Experimentally, unstrained ZnSnP2 (chalcopyrite, I-42d) has a = 5.651, c = 11.302 Å (ordered, X-ray diffraction) and a density of 4.53 g/cm³ (from lattice constants). When chalcopyrite ZnSnP2 (space group I-42d) (-1.5% uniaxial strain along [001]) is calculated with DFT (PBEsol), the lattice constant a is 5.652 Å, the lattice constant c is 11.11 Å, the density is 4.603 g/cm³, the mean distance to the nearest neighbour is 2.397 Å, the shortest distance from Sn to its first shell of neighbours is 2.514 Å and the longest distance from Sn to its first shell of neighbours is 2.514 Å.